Rb₃CeBi₃S₈ (space group R3̄m, #166); r2SCAN+rVV10; normalized first moment of the occupied Bi 6s projected density of states about the VBM: -9.45 eV; 6p-projected electron count per Bi site in the occupied bands: 2.1; 3p-projected electron count per S site in the occupied bands: 4.8; normalized first moment of the occupied S 3p projected density of states about the VBM: -1.60 eV
Au₂Sb (space group Cmcm, #63), Mössbauer hyperfine parameters of 121Sb; r²SCAN; Sb isomer shift relative to InSb: -2.00 mm/s; quadrupole coupling eQV_zz at the Sb site: 2.86 mm/s; Vzz(Sb): -6.52 ×10²¹ V/m²; asymmetry parameter of the electric field gradient at Sb: 0.39
ScHf₅ (space group P6̄2m, #189); r²SCAN (remark: metallic, and in good metals electrons carry most of the heat); electronic part of the thermal conductivity at room temperature derived from the electrical resistivity via the W–F law: 20 W m⁻¹ K⁻¹; Pugh's ratio B/G: 1.63; longitudinal acoustic velocity: 3.97 km s⁻¹; transverse acoustic velocity: 2.31 km s⁻¹; Debye-averaged speed of sound: 2.56 km s⁻¹; Debye temperature: 270 K; minimum lattice thermal conductivity: 0.60 W m⁻¹ K⁻¹
CoNiAs₄ (space group P2/m, #10); r²SCAN; magnitude of CQ(Ni): 10.4 MHz; highest-frequency Ni NQR line: 5.21 MHz
CuPdScO₄ (space group Imma, #74); r²SCAN; first-order pressure coefficient of the electronic gap: -0.4 meV/GPa; calculated ∂Eg/∂(ln V): 0.06 eV; calculated direct band gap deformation potential ∂Eg,dir/∂ln V: 0.08 eV; incompressibility K: 162 GPa
Mg₃PtAl₃Ge₂ (space group P6̄2m, #189); r²SCAN; ⟨q_Bader⟩(Mg): 1.62 e; ⟨q_Bader⟩(Pt): -4.37 e; ⟨q_Bader⟩(Al): 1.63 e; ⟨q_Bader⟩(Ge): -2.69 e
Ta (space group Pm3̄n, #223); r²SCAN; ⟨q_Bader⟩(Ta): 0.00 e
CsPO2S (space group P-1); r2SCAN+rVV10; 5p-projected electron count per Cs site in the occupied bands: 6.0; normalized first moment of the occupied Cs 5p projected density of states about the VBM: -6.69 eV; 3p-projected electron count per P site in the occupied bands: 1.3; normalized first moment of the occupied P 3p projected density of states about the VBM: -5.95 eV; 2p-projected electron count per O site in the occupied bands: 4.9; normalized first moment of the occupied O 2p projected density of states about the VBM: -3.89 eV
YGa₄ (space group Imma, #74); r²SCAN; average volume per atom: 19 Å³ per atom
W₃Ge (space group Pm3̄n, #223); r²SCAN; R at λ = 450 nm: 55 %; R at λ = 550 nm: 56 %; R at λ = 633 nm: 52 %; R at λ = 650 nm: 51 %
C₆H₅O₃N (space group P2₁/m, #11); r2SCAN+rVV10; conduction-band effective mass: 2.30 m_0
MgMn₃Pd₄ (space group Fmmm, #69); r²SCAN; ⟨q_Bader⟩(Mg): 1.59 e; ⟨q_Bader⟩(Mn): 0.75 e; ⟨q_Bader⟩(Pd): -0.96 e
MgTaNi₄ (space group F4̄3m, #216); r²SCAN; average atomic basin volume of magnesium from Bader analysis: 5.1 Å³; average atomic basin volume of tantalum from Bader analysis: 16.1 Å³; average atomic basin volume of nickel from Bader analysis: 13.4 Å³
ZrAuZn3 (space group P21/m); r²SCAN; absorptive part of the interband relative permittivity at 0.5 eV: 76; absorptive part of the interband relative permittivity at 0.75 eV: 58; absorptive part of the interband relative permittivity at 1 eV: 44; absorptive part of the interband relative permittivity at 1.25 eV: 33; absorptive part of the interband relative permittivity at 1.5 eV: 26; absorptive part of the interband relative permittivity at 2 eV: 16
Ba₄Fe₃Se₁₀ (space group P2₁/c, #14); r2SCAN+rVV10; enthalpy of formation: -1.3 eV atom⁻¹
C₆H₇ClN₂O₂ (space group P1̄, #2); r2SCAN+rVV10; first-order pressure coefficient of the electronic gap: -112 meV/GPa; calculated ∂Eg/∂(ln V): 1.41 eV; calculated direct band gap deformation potential ∂Eg,dir/∂ln V: 0.97 eV; incompressibility K: 12.6 GPa
C15H12S8 (space group P21/c); r2SCAN+rVV10; ⟨q_Bader⟩(C): -0.21 e; ⟨q_Bader⟩(H): 0.04 e; ⟨q_Bader⟩(S): 0.33 e
Sr₃Mg₂In₃ (space group Immm, #71); r²SCAN; enthalpy of formation: -0.4 eV atom⁻¹
Ti2Ru3Al (space group P4/mmm); r²SCAN; ε1 at 633 nm: 21; Im(ε) at 633 nm: 24
Ti₅Zn (space group Cmmm, #65); r²SCAN; elastic constant C44: 80.3 GPa; elastic constant C55: 96.4 GPa; elastic constant C66: 86.4 GPa
Fr₂NbOCl₅ (space group I4mm, #107); r2SCAN+rVV10; rigidity modulus: 7.3 GPa; modulus of elasticity: 18.9 GPa; Poisson's ratio: 0.29; crystallographic density Dx: 4.48 g/cm^3; incompressibility K: 14.9 GPa; A^U: 0.59
CsRbGeSe₂S (space group C2/m, #12); HSE; calculated lowest direct bandgap: 2.71 eV; calculated E_gap with SO coupling: 2.60 eV
Cs3OBr (space group P63/mmc); r2SCAN+rVV10; average volume per atom: 36 Å³ per atom
MgRuRhSn (space group F4̄3m, #216); r²SCAN; Fermi-level DOS projected onto Ru 4d orbitals (per eV per Ru atom): 0.61; Fermi-level DOS projected onto Rh 4d orbitals (per eV per Rh atom): 0.26; Fermi-level DOS projected onto Sn 5s orbitals (per eV per Sn atom): 0.025; Fermi-level DOS projected onto Sn 5p orbitals (per eV per Sn atom): 0.16